{"compound": "α-quartz SiO2(0001) with 9.7 geminal silanols per nm²", "system": "etch step (*O)SiF3 + HCl(g) + H2O(g) → *OH + H2O(g) + SiClF3(g) (HCl breaking the last Si-O back bond, with H2O as the proton's relay; once the site has reacted with 1 HF), 1.44 nm² cell", "method": "HSE06-D3(BJ)//r²SCAN+rVV10", "remark": "r2SCAN+rVV10 missed its lab check on barriers; a proton is already shared or passed in the adsorbed state", "activation barrier (from the adsorbed state) [eV]": 1.38}
{"compound": "(2×1)-reconstructed Si(100) surface with each dimer atom capped by a single H", "system": "etch step (*Si)2(*SiH)SnF + HF(g) + H2O(g) → (*Si)2SnF2 + *SiH2 + H2O(g) (HF breaking the Sn-Si dimer bond, with H2O as the proton's relay; Sn in place of the reacting Si atom), computational cell spanning 1.18 nm² in the surface plane", "method": "r²SCAN+rVV10", "remark": "this method missed its lab check on barriers", "activation barrier (from the adsorbed state) [eV]": 1.32, "transition-state energy (relative to the separated reactants) [eV]": 0.20, "reverse barrier (from the adsorbed products) [eV]": 1.22}
{"compound": "otherwise H-covered Si(001)-2×1", "system": "reaction Si2H6(g) → SiH3* + SiH3* (dissociative adsorption; SiH3 goes to the Si atom and SiH3 to the Ge atom) at the two atoms of one dimer (bare Si and bare Ge), 2.36 nm² cell", "method": "ωB97M-V//r²SCAN+rVV10", "remark": "r2SCAN+rVV10 missed its lab check on barriers", "activation barrier (from the adsorbed state) [eV]": 0.66, "transition-state energy (relative to the separated reactants) [eV]": 0.02, "reverse barrier [eV]": 2.57, "overall barrier (largest rise from any state to a later one) [eV]": 0.66}